Calculated properties

compound, symmetry, system, theory, remark, result
Al2 Fe1 Mn1, -, "slab model of the (110) surface, thickness ≈ 8 Å, In substituted for the outermost Al", vdW-DF-C09, -, "near-Fermi-level density of states (DOS, window half-width ≈ 0.2 eV) 0.710 states/eV per atom; spin polarization near the Fermi level -17.85 %; largest local spin magnetic moment μ_spin 2.728 μB"
Ba1 Cd1, Pm-3m, "(110) facet, film thickness 5.9 Å", HSE06, -, "near-Fermi-level density of states (DOS, window half-width ≈ 0.2 eV) 0.771 states/eV per atom"
As4 Mo1 V1, Cm, "(010) facet, film thickness 4.9 Å", HSE06, -, "near-Fermi-level density of states (DOS, window half-width ≈ 0.2 eV) 0.380 states/eV per atom"
Pd2Au5Ag2, C2/m, -, rev-vdW-DF2, -, "near-Fermi-level density of states (DOS, window half-width ≈ 0.2 eV) 0.332 states/eV per atom"
YAlC, Cmcm, "(110) surface, 16.2 Å film", r²SCAN+SOC, -, "near-Fermi-level density of states (DOS, window half-width ≈ 0.2 eV) 0.378 states/eV per atom"
LaAgCu, -, "(110) film, about 8 Å thick (on the ordered crystal's own axes), with Y for the outermost La", HSE06, -, "near-Fermi-level density of states (DOS, window half-width ≈ 0.2 eV) 0.519 states/eV per atom"
As1 Np1 S1, P4/nmm, "(100) facet, film thickness 5.7 Å", optB86b-vdW+SOC, -, "near-Fermi-level density of states (DOS, window half-width ≈ 0.2 eV) 1.497 states/eV per atom; largest local spin magnetic moment μ_spin 3.165 μB; largest orbital moment magnitude on any atom 3.109 μB"
Ni4 P2 Zr1, P4₂/mnm, "(001) facet, film thickness 5.3 Å", LDA, -, "near-Fermi-level density of states (DOS, window half-width ≈ 0.2 eV) 0.838 states/eV per atom"
Ti2RuSi2, -, "(100) film, about 9 Å thick (on the ordered crystal's own axes), with Ta for the outermost Ti", HSE06, -, "near-Fermi-level density of states (DOS, window half-width ≈ 0.2 eV) 0.318 states/eV per atom"
PdNi3, P4/mmm, -, r2SCAN, -, "near-Fermi-level density of states (DOS, window half-width ≈ 0.2 eV) 1.234 states/eV per atom; mean carrier speed at the Fermi energy 2.925 10⁵ m/s; spin polarization near the Fermi level -73.76 %; largest local spin magnetic moment μ_spin 0.774 μB"
Ag2 Mg3 Rh1, P-3m1, "(10-10) facet, film thickness 7.8 Å", HISS, doubtful, "near-Fermi-level density of states (DOS, window half-width ≈ 0.2 eV) 0.286 states/eV per atom"
C5 Ta3 Ti1 V1, I4mm, -, HSE06, -, "near-Fermi-level density of states (DOS, window half-width ≈ 0.2 eV) 0.324 states/eV per atom"
TiPt2Zn2, C2/m, "(110) surface, 9.8 Å film", r2SCAN, -, "near-Fermi-level density of states (DOS, window half-width ≈ 0.2 eV) 0.642 states/eV per atom"
Cu1 Hf1 Mo1 Ti1, P4mm, "(110) facet, film thickness 9.1 Å", mTASK, -, "near-Fermi-level density of states (DOS, window half-width ≈ 0.2 eV) 0.752 states/eV per atom"
Rh1 Ru5 Ta6, -, "slab model of the (100) surface, approximately 12 Å in thickness, {110}-oriented in the parent tetragonal frame, iron in place of the outermost ruthenium", HSE06, -, "near-Fermi-level density of states (DOS, window half-width ≈ 0.2 eV) 0.552 states/eV per atom; spin polarization near the Fermi level -11.30 %; largest local spin magnetic moment μ_spin 2.694 μB"
Nb2 Ta2 Ti1, C2/m, -, HSE06, -, "near-Fermi-level density of states (DOS, window half-width ≈ 0.2 eV) 1.146 states/eV per atom"
Mg1 Rh4 Sb2 Y1, R-3m, "(11-20) facet, film thickness 11.1 Å", HSEsol, -, "near-Fermi-level density of states (DOS, window half-width ≈ 0.2 eV) 0.414 states/eV per atom"
UReB4, Cmmm, "(010) surface, 4.6 Å film", N12, -, "near-Fermi-level density of states (DOS, window half-width ≈ 0.2 eV) 0.827 states/eV per atom"
As2 Hf1 Ni1, P4/nmm, "(100) facet, film thickness 9.5 Å", LDA, -, "near-Fermi-level density of states (DOS, window half-width ≈ 0.2 eV) 0.694 states/eV per atom"
Hf1 In1 Se2, R3m, "(11-20) facet, film thickness 3.6 Å", PBEsol, -, "near-Fermi-level density of states (DOS, window half-width ≈ 0.2 eV) 0.414 states/eV per atom"
In3 Ir2 Mg3 Rh1, P-62m, "(10-10) facet, film thickness 19.9 Å", PBEsol, -, "near-Fermi-level density of states (DOS, window half-width ≈ 0.2 eV) 0.425 states/eV per atom"
Rb4PtAs2, R-3m, -, r2SCAN, -, "near-Fermi-level density of states (DOS, window half-width ≈ 0.2 eV) 0.978 states/eV per atom"
Ba1 P1 Ru1, P4/nmm, -, PBEsol, -, "near-Fermi-level density of states (DOS, window half-width ≈ 0.2 eV) 0.666 states/eV per atom"
CaPt2Ga2, -, "(100) film, about 8 Å thick (on the ordered crystal's own axes), with Eu for the outermost Ca", PBEsol, -, "near-Fermi-level density of states (DOS, window half-width ≈ 0.2 eV) 0.696 states/eV per atom; spin polarization near the Fermi level 32.29 %; largest local spin magnetic moment μ_spin 6.803 μB"
C2 Ni1 Sc1, -, "slab model of the (100) surface, ~8 Å thick", LDA, -, "near-Fermi-level density of states (DOS, window half-width ≈ 0.2 eV) 0.505 states/eV per atom"
Nb1 Ni3, P6₃/mmc, "(10-10) facet, film thickness 8.8 Å", MS-PBEl, -, "near-Fermi-level density of states (DOS, window half-width ≈ 0.2 eV) 0.503 states/eV per atom"
Au1 Ba3, Cmcm, "(110) facet, film thickness 4.2 Å", TM, doubtful, "near-Fermi-level density of states (DOS, window half-width ≈ 0.2 eV) 1.416 states/eV per atom"
NpCuPO, P4/nmm, -, PBEsol+U+D3(BJ), -, "near-Fermi-level density of states (DOS, window half-width ≈ 0.2 eV) 0.752 states/eV per atom; spin polarization near the Fermi level 76.56 %; largest local spin magnetic moment μ_spin 2.954 μB"
Mg3 Pd2 Rh1 Y3, P-62m, "(10-10) facet, film thickness 19.0 Å", HSE06, -, "near-Fermi-level density of states (DOS, window half-width ≈ 0.2 eV) 0.579 states/eV per atom"
Zr2MoRh, Fm-3m, -, r²SCAN-L, -, "near-Fermi-level density of states (DOS, window half-width ≈ 0.2 eV) 0.804 states/eV per atom; mean carrier speed at the Fermi energy 3.855 10⁵ m/s"
Hf2 P1 Se2, R-3m, "nanosheet, 2-layer-thick film", optB86b-vdW, -, "near-Fermi-level density of states (DOS, window half-width ≈ 0.2 eV) 0.315 states/eV per atom"
Al1 Lu1 Pd1, P-62m, -, BEEF-vdW, doubtful, "near-Fermi-level density of states (DOS, window half-width ≈ 0.2 eV) 0.617 states/eV per atom"